Computed values

Al7Sn2GeSiSb7 (P3m1)
functional: Boltzmann equation in r2SCAN+rVV10
ratio of maximum to minimum directional lattice thermal conductivity at 300 K from the Boltzmann transport equation with the r2SCAN functional: 1.32
smallest principal value of the lattice thermal conductivity tensor at 300 K from the Boltzmann transport equation with r²SCAN: 30.64 W/m·K
average phonon broadening relative to mode frequency at 300 K from the BTE with the r2SCAN functional: 0.25 %
mean phonon thermal conductivity κph at 300 K calculated using r2SCAN with van der Waals corrections: 37.1 W/m·K

TaLi₆Te₃SeI₃ (R3)
functional: r2SCAN
V/N: 31.4 Å³ per atom

Al₃AuFe₃Cs₄H₁₈ (010) (P2/m), spin-paired calculation
functional: r2SCAN+rVV10
specific surface energy: 0.17 J/m²

LiGaN (P-3m1)
functional: r2SCAN with the gap of HSE06, with independent particles
k_film(193 nm): 1.50
refractive index n of the film at 193 nm: 2.90

Ti3RuRh2SiP2 (Amm2), spin-orbit: if heavy
functional: anisotropic Eliashberg theory in r2SCAN
Tc (anisotropic Eliashberg, r2SCAN, any SOC correction included): 2.2 K

HgMg₂Po₃ (Fdd2)
functional: r2SCAN
shear elastic modulus: 11 GPa
Young modulus: 30 GPa

Zr₂MgN₃ (Immm)
functional: r2SCAN
shear elastic modulus: 162 GPa
Young modulus: 392 GPa

Mg2MnTi3O8 (R-3m)
functional: r2SCAN
remark: the magnetic order is undecided
highest magnetic moment on any atom: 3.90 μ_B
net magnetization: 0.23 T
magnitude of the spin polarization at the Fermi level: 100 %
ferromagnetic stabilization energy relative to the lowest competing magnetic order: -20 meV per magnetic atom

Al₄ZnNi (P4/mmm), spin-paired calculation
functional: r2SCAN
formation enthalpy: -0.20 eV per atom

Bi₈Sn₂AuRh₉Zr₆Hf₄ (P4̄)
functional: r2SCAN
formation enthalpy: -0.78 eV per atom

Th3P4-type Ti3N4 (I-43d)
functional: HSE06
calculated Eg^dir: 1.04 eV
ρ: 5.27 g/cm³
E_hull (compound itself excluded from the hull): 246 meV atom⁻¹

Zn₁₂CaLi (Fm3̄c)
functional: LDA
net magnetization: 0.00 Bohr magnetons per atom

ZnMgB₂₄C₄ (101) (Imm2)
functional: r2SCAN
remark: may be polar
specific surface energy: 2.28 J/m²

Al₃CuSb₂Te₂ (001) (P4̄m2)
functional: r2SCAN
remark: may be polar
specific surface energy: 0.99 J/m²

Cs2NaInAs2 (Ibam), (010) surface
functional: r2SCAN+rVV10
VBM depth below vacuum: 1.79 eV

plumbous oxide (001) (P4/nmm)
functional: r2SCAN
specific surface energy: 0.07 J/m²

TiLuN₂ (P4/nmm)
functional: r2SCAN+rVV10
width of the photon-energy range with indefinite permittivity: 0.25 eV
chroma C*: 8
CIELAB L*: 57
CIELAB red–green component: 8
CIELAB b*: 1
smallest eigenvalue of the plasma frequency tensor: 1.66 eV

Hf3Zr2C2 (P3m1)
functional: r2SCAN, from the Fermi surface
average Drude plasma frequency: 2.75 eV

MoSmO₃ (Cmcm)
functional: r2SCAN+U
remark: 4f moments left out
highest magnetic moment on any atom: 1.66 μ_B
net magnetization: 0.00 T
ferromagnetic stabilization energy relative to the lowest competing magnetic order: -89 meV per magnetic atom

Bi₂In₂RbCs₅As₂ (C2/m)
functional: r2SCAN+rVV10
formation enthalpy: -0.51 eV per atom

Ra6PdTe3 (P-3m1)
functional: r2SCAN+rVV10
shear elastic modulus: 8 GPa
Young modulus: 21 GPa

K₆NaGeVO₈ (P1̄)
functional: r2SCAN
largest principal value of the r2SCAN BTE lattice thermal conductivity tensor at 300 K: 0.87 W/m·K

BAsO₃ (Pna2₁)
functional: r2SCAN
formation enthalpy: -1.88 eV per atom

barium nickel trioxide (Pnma)
functional: Boltzmann equation in the hybrid HSE06
off-diagonal share of the lattice thermal conductivity at 300 K in an HSE06 BTE calculation: 4.12 %
lattice thermal conductivity anisotropy κ_max/κ_min at 300 K (HSE06): 14.1
smallest principal value of the lattice thermal conductivity tensor at 300 K (HSE06): 2.76 W/m·K
mode-averaged phonon linewidth normalized by frequency at 300 K with the HSE06 hybrid functional: 1.3 %
average lattice thermal conductivity at 300 K from the Boltzmann transport equation (HSE06): 14.89 W/m·K

Y₃S₄ (I4/mmm), start: r²SCAN
functional: G0W0 from r2SCAN
G0W0 quasiparticle lifetime of electrons 2 eV above the Fermi level: 4.0 fs
G0W0 electron inelastic scattering length at 2 eV: 2.4 nm
G0W0 quasiparticle lifetime of holes 2 eV below the Fermi level: 24.2 fs
inelastic scattering length of holes at 2 eV in the G0W0 approximation: 5.1 nm
G0W0 electron inelastic scattering length at 5 eV: 0.8 nm

ZnFe₃ (Fm3̄m)
functional: r2SCAN
ρ: 7.97 g/cm³
E_hull (compound itself excluded from the hull): 56 meV atom⁻¹
cohesive energy: 3.82 eV per atom
total density of states (TDOS) at EF: 0.37 per eV per atom

BiMg₃Sm (P4/nmm)
functional: r2SCAN
ρ: 5.60 g/cm³
total density of states (TDOS) at EF: 0.561 per eV per atom

InBaO (Pmma)
functional: PBEsol
line resistivity at 8 nm linewidth and 300 K (square cross-section): 35.4 micro-ohm cm

Pb₄Sb₃ (R3̄m)
functional: rev-vdW-DF2
V/N: 33.0 Å³ per atom

ZnCdSi₂AsP₃ (P1)
functional: r2SCAN
V/N: 20.7 Å³ per atom

Ag2CdO4 (I41/amd)
functional: r2SCAN
formation enthalpy: -0.35 eV per atom

AlCu₂Ca (Pna2₁)
functional: PBEsol
formation enthalpy: -0.24 eV per atom